| compound | case | theory | remark | oxygen-17 quadrupolar coupling C_Q [MHz] |
|---|---|---|---|---|
| underdense amorphous InGaZnO<sub>4</sub> of density 4.75 g/cm³ | O atom (bonded to 2 In and 1 Ga at 1.82 to 2.24 Å), quenched structure 3, no defects | LAK on r²SCAN geometries | such values missed their lab check; a learned potential made the glass; the sign means little, as η is near 1 | 4.24 |